First-principles data

Compound; Symmetry; Case; Functional; Remark; Result
amorphous SiO2 with 4.1 OH per nm²; -; band of the antisymmetric C-H stretch of CH3 bonded to Si (4 modes per cell) at the reacting site after the step O-H* + SiMe3(NEt2) → O-SiMe2(NEt2)* + CH4, 1.5 nm² cell; rev-vdW-DF2; "one small patch, and a learned potential made the glass; the product may have lower forms"; mean bond distance of the stretching bonds 1.102 angstrom
tetragonal STO; -; cadmium on the titanium site, μ_tot(q = -1) = 1 μB, μ_tot(q = -2) = 0 μB; DFT-HSE06; "one charge is never the lowest (negative U); depends on the cell's size; may include a distortion of the host itself; such values missed their lab check"; "effective vibrational energy ħΩ of the charge -1 state along the -1/-2 configuration coordinate 20 meV; E(q = -2, Req of q = -1) − E(q = -2, Req of q = -2) 1.54 eV; HR factor, q = -2, starting at the q = -1 geometry 63; effective vibrational energy ħΩ of the charge -2 state along the -1/-2 configuration coordinate 21 meV; emission linewidth at 0 K for electron capture by the -1 charge state 0.53 eV"
near-interfacial O_i defect in the SiO₂-on-4H-SiC(11-20) structure; -; depth 3.5 Å in amorphous SiO₂ measured from interface 1, bonds to 1 O and 1 Si in the +1 charge state and to 2 Si in the -2 state; DFT-HSE06; "one site in one model; a metastable level; the defect moves or rebonds away from this site; not converged with the cell's size; its depth differs with its charge; this method missed its lab check"; "Fermi level above the 4H-SiC VBM at which charge states -1 and -2 have equal formation energy 0.49 eV; ε(-1/-2) relative to the conduction band minimum of 4H-SiC, measured downward 2.65 eV; ε(-1/-2) − E_VBM, a-SiO₂ 2.82 eV; separation between the amorphous SiO₂ conduction-band edge and the -1/-2 trap level, EC − Et 4.65 eV"
monoclinic HfO2; P21/c; Nb on Hf's site next to Sc on Hf's site, charge -1, spin 1/2, about C1 symmetry, nucleus: Hf with 7 O at 2.05 to 2.25 Å, 3.4 Å from the atom with the most spin; PBEsol on HSE06 geometries; "hardly checked against measurements for such a metal; the isotropic part lacks core polarization"; "isotropic hyperfine coupling constant of ¹⁷⁷Hf 4.63 MHz; axial part (A∥ − A_iso)/2 of the ¹⁷⁷Hf hyperfine tensor 0.67 MHz"
adsorbed Ru monomer at a type-B step (triangular microfacet) on Re(0001); -; -; RPBE; the same calculation in r2SCAN+rVV10 missed its lab check on metal adatoms; E_ads at the step foot (vs. free atom, negative = bound) -5.791 eV
Ni_i in amorphous SnO₂; -; charge +2, Fermi level at the gap centre, ⟨lowest-energy site⟩ averaged over the simulation cells; DD-PBE0 on r2SCAN geometries; "not checked against measurements; a learned potential made the glass; charge or spin leaves the guest in some cells; an electronic state is unsure"; solution energy relative to an isolated Ni atom -7.52 eV
O_i near the a-Al₂O₃/a-InGaZnO₄ interface; -; interface #2, 3.0 Å into a-InGaZnO₄, bonds: In ×1, O ×1, Zn ×1 for charge 0 and Al ×1, In ×2, Zn ×1 for charge -2; HISS; "one site in one model; includes a wider rearrangement of the stack; not converged with the cell's size; its depth differs with its charge; the same calculation in HSE06 missed its lab check"; effective correlation energy U_eff at charge state -1 -1.11 eV
Ca/Zr co-substituted wurtzite AlN with cation-site fractions of 16.7% Ca and 16.7% Zr; -; (0001) film biaxially strained by -2%, one Al₃₂Ca₈Zr₈N₄₈ SQS, P reversal in 48 f.u., lowest path found, path unconstrained; r2SCAN+rVV10; not checked against measurements; ΔEsw (switching barrier) 37.6 meV per formula unit
polar Pca2₁ HfO₂ containing Sc on 6.25% of cation sites together with compensating O-site vacancies on 1.56% of O sites; -; uniform switching through the tetragonal structure, (111) film, ε_biax = 0%, one quasirandom Hf₃₀Sc₂O₆₃ cell; DFT (LDA); "the same calculation in r2SCAN+rVV10 missed its lab check; real films switch at far lower fields"; "ideal coercive field from the steepest point of the switching energy profile, forward 15.4 MV/cm; intrinsic coercive field from max. dE/dP along the path, backward switching 14.7 MV/cm"
amorphous mixed oxide of indium, gallium and zinc in the atomic proportions 5:1:6; -; "O atom (bonded to 2 In and 1 Zn; 3.71 Å from the defect) at an O vacancy (charge 0; the missing O was bonded to 1 In and 3 Zn; nearest metals In at 1.8 Å, Zn at 1.9 Å, Zn at 2.1 Å, Zn at 2.7 Å and Zn at 3.7 Å)"; LAK on r2SCAN geometries; "such values missed their lab check; a learned potential made the glass; the sign means little, as η is near 1"; ¹⁷O quadrupole coupling C_Q (eQV_zz/h) -4.39 MHz
hydroxylated (0001) surface of α-Al₂O₃ at a bridging OH coverage of 15.3 nm⁻²; -; band of the O-H stretch of OH bonded to two Al (3 modes per cell) at the reacting site after the step O-H* + HfI4 → O-HfI3* + HI, simulation cell of 1.4 nm²; r2SCAN+rVV10; "not checked against measurements; the product may have lower forms"; per-cell infrared absorption intensity for light polarized normal to the surface 100 km/mol
gaseous Ru(C2H4); -; name: (ethylene)ruthenium; G0W0@ωB97X-D3(BJ)//ωB97X-D3(BJ); not checked against measurements; "BE of occupied level 1 (levels counted from the highest, degeneracies grouped) 6.7 eV; BE of occupied level 2 (levels counted from the highest, degeneracies grouped) 6.8 eV; BE of occupied level 3 (levels counted from the highest, degeneracies grouped) 7.3 eV; BE of occupied level 4 (levels counted from the highest, degeneracies grouped) 7.7 eV; BE of occupied level 5 (levels counted from the highest, degeneracies grouped) 8.1 eV; BE of occupied level 6 (levels counted from the highest, degeneracies grouped) 8.3 eV"